compound  symmetry  method  absorption of a small sphere in water (400 to 700 nm) [μm²/μm³]  absorption of a small sphere in water (700 to 1350 nm) [μm²/μm³]
Laves phase Mg2Cu3Si  -  r2SCAN  13  4.7
Mg2TiZn3  P4/mmm, No. 123  r2SCAN  12  3.8
Pd2Au2Zn  C2/m, No. 12  r2SCAN  22  5.4
Ni7GeSb2P2  I4/mmm  r2SCAN  17  3.2
Ho2Pd2Pb  P4/mbm  r2SCAN  16  5.9
NiIr2  P-3m1, No. 164  r2SCAN  9.0  1.7
Fe2Ni9Ga  P4/mmm, No. 123  r2SCAN  13  3.4
Sr2Au3Ga4Si  P-4m2, No. 115  r2SCAN  21  4.4
Y4ZnSe2  C2/m, No. 12  r²SCAN+rVV10  27  8.8
Pd2SnP  Pnma, No. 62  r2SCAN  16  4.4
YCu6Ga4  P-6m2  r2SCAN  19  4.1
Y3Rh4Ge4  Immm, No. 71  r2SCAN  22  5.2
HfZrTi  P6_3/mmc, No. 194  r2SCAN  12  4.3
Zr4Ni2Ga5  P2/m  r2SCAN  12  5.1
Y3RhPtIn3Ge  P-6, No. 174  r2SCAN  14  4.6
Cr3RuRh2  P4/mmm  r2SCAN  11  2.7
AgAuSe4  P2_1/m, No. 11  r²SCAN+rVV10  12  2.2
Y2MgC  P6_3/mmc, No. 194  r2SCAN  28  8.1
La2AuZn2  C2/m, No. 12  r2SCAN  25  4.9
LuPd2Ge  Pnma, No. 62  r2SCAN  16  4.9
DyPt2Ge2  P4/nmm, No. 129  r2SCAN  21  6.6
ZrAlSb2  Amm2  r2SCAN  10  5.9
Ca2PtSn2  C2/m  r2SCAN  17  7.5
LaRhIrGe2  I-4m2, No. 119  r2SCAN  15  6.7